First-principles data

At the RPBE level, Re at the Σ3 (112)[1-10] symmetric tilt grain boundary in bcc Mo (one solute atom per 0.73 nm²) (remark: the same calculation in r2SCAN missed its lab check) shows an E_seg at the most favorable segregation site, relative to a substitutional site in bulk Mo (negative if bound) of -0.15 eV.
According to LAK on r2SCAN geometries, a Ga atom (bonded to 4 O; 3.97 Å from the defect) (the higher in coupling of 2 such) at an O vacancy holding one H (charge -1; as H on metal; the missing O was bonded to 4 Zn; nearest metals Zn at 1.5 Å, Zn at 1.7 Å, In at 2.1 Å, Zn at 2.7 Å and Zn at 3.3 Å) in amorphous multicomponent oxide with In, Ga and Zn cations in a mole ratio of 1:1:4 (remark: such values missed their lab check; a learned potential made the glass; it may ionize in a larger cell; metals trap two of the electrons, and in HSE06 such forms are almost never as stable as charge +1) has a ⁷¹Ga quadrupolar coupling constant C_Q of 15.2 MHz.
At the rev-vdW-DF2 on r2SCAN+rVV10 geometries level, one Sb adatom on free-standing graphene with a V2(H)4 divacancy, i.e. one H bonded to each of the 4 rim atoms (remark: the same calculation in r2SCAN+rVV10 missed its lab check) shows a binding strength at the deepest site, measured from the isolated atom (positive if bound) of 0.37 eV, an energy of the transition state for crossing the sheet, with the free atom as zero of 2.34 eV, an energy relative to an adatom on the pristine sheet at its deepest site of -0.19 eV and an energy at the through-sheet saddle point with respect to an adatom on the defect-free sheet of 2.52 eV.
At the PBEsol ΔSCF on r2SCAN+rVV10 geometries level, an Al atom (bonded to 3 N, and to Ni of the surface) of intact adsorbed Al(NMe2)3 on bare NiAl(110) (coverage 1.08 per nm²) (remark: not checked against measurements) shows a core-level Al 2p3/2 binding-energy shift (relative to Al bonded to 3 N in gaseous Al(NMe2)3, after adding the adsorbate-free surface's work function) of -0.89 eV.
At the r²SCAN level, the (426̄1) twin in WC-type MoP shows a largest interstitial void radius, measured to the nearest nucleus of 2.30 angstrom.
According to ωB97M-V/SMD//B3LYP-D4 with no outer waters, the aqueous conversion of [CdF2(H2O)4] (distorted octahedral, singlet) to [CdF2(H2O)2] (tetrahedral, singlet) (balanced by liquid water) (remark: not checked against measurements) has a standard Gibbs energy change at 25 °C of 0.8 kJ/mol.
According to ωB97X-D3(BJ), gaseous Mo(NtBu)2Cl (name: bis(tert-butylimido)chloromolybdenum) has a net Hirshfeld charge on the Mo atom of 0.64 e, a Hirshfeld charge on each tert-butylimido ligand of -0.18 e, a net Hirshfeld charge on the Cl atom of -0.28 e, a Hirshfeld atomic spin population of molybdenum of 1.01, a Hirshfeld spin population on each tert-butylimido ligand of -0.02 and a Hirshfeld atomic spin population of chlorine of 0.02.
According to transition-state theory on optB88-vdW//r2SCAN+rVV10, the reaction Mo(C6H6)2 → C12H11Mo* + H* (by C-H scission) at a full inhibitor layer of (dimethylamino)trimethylsilane (bound by SiMe3(NMe2) → SiC5H14N* + ½ H2; 2.0 per nm²), less one molecule per cell, on clean (110) facet of W (1.48 nm² cell, gas at 10 Pa) (remark: not checked against measurements; with estimated vibrations) has a k_B T² d ln k/dT for the reaction from the adsorbed state at 250 °C of 0.12 eV, a lg(k/s⁻¹) for the reaction starting from the adsorbed state, 250 °C of 11.9 and a log10 k_r (reverse reaction, k_r in s⁻¹) at 250 °C of 8.2.
According to HSE06, ScAgSn in P6̄2m, no. 189 (r2SCAN structure) has a mean Fermi velocity v_F of 4.15 ×10⁵ m/s.
At the HSE06 level, the point defect Y_Ce in ceria (CeO₂) in Fm3̄m, no. 225 (with the pure elements as reservoirs) (remark: a hybrid suits this metal reservoir poorly; not checked against measurements) shows a ΔH_f (E_F = E_VBM + E_g/2) of 1.86 eV, an equilibrium charge state for a mid-gap Fermi level of -1 e, a formation energy (charge +3, Fermi level at VBM) of -0.08 eV, a formation energy (charge +2, Fermi level at VBM) of 0.29 eV, a formation energy (charge +1, Fermi level at VBM) of 1.33 eV and a formation energy (charge -1, Fermi level at VBM) of 3.67 eV.
According to HSE06 ΔSCF on r2SCAN geometries, an In atom (neighbours O at 2.06, 2.12, 2.12, 2.26, 2.36 and 2.58 Å; nearest metal Zn at 2.92 Å) in amorphous In-Zn-O with In:Zn = 5:1 (defect-free, quenched sample 1) (remark: not checked against measurements; a learned potential made the glass) has an E_B(In 3d) − ⟨E_B(In 3d, defect-free film)⟩ of 0.32 eV.
At the r2SCAN+rVV10 level, O adsorbed on clean Rh(100), coverage 13.9 nm⁻² (1.15 nm² cell) (remark: a rebuilt layer, which a real surface needn't reach; its electronic state is in doubt) shows a Bader charge state (average net charge) of newly added O attached to 3 Rh of -0.72 e and a mean O-Rh bond length for added O bonded to 3 Rh of 1.974 angstrom.
According to r²SCAN, a free-standing 0.62 nm diameter [110] nanowire of CuAl2 in I4/mcm (18 atoms per repeat, as Al12Cu6) (remark: magnetic here, unlike the bulk, perhaps spuriously; another spin state competes) has a N(E_F) of 0.375 states/(eV atom).
At the ωB97M-V//r2SCAN+rVV10 level, GaMe3 adsorbed on a free monolayer of MoS2, with one top S in 16 missing (coverage 0.72 per nm², intact) (remark: not checked against measurements) shows an adsorbate binding energy E_b (more negative = stronger binding) of -0.66 eV.
According to rev-vdW-DF2//r2SCAN+rVV10, the etch step *NbF4 + *F → NbF5(g) (the Nb is an adatom, and takes F from the terrace) on Nb(110) + 0.8 F nm⁻² (terrace) (1.23 nm² cell) (remark: not checked against measurements; a higher saddle may lie on the way; other bonds change too) has an E_a of 1.10 eV, a reverse barrier from the adsorbed products of 0.90 eV and an overall barrier including desorption (largest rise from any state to a later one) of 3.38 eV.
According to rev-vdW-DF2, the reaction Ti(HBr)N* → TiN* + HBr* on N/Ti-terminated TiN(100) (remark: this method missed its lab check; freeing the products takes more than this barrier; only an estimate, as no saddle converged; a reactant or product has no intact minimum) has a reaction barrier measured from the adsorbed reactant of 0.21 eV.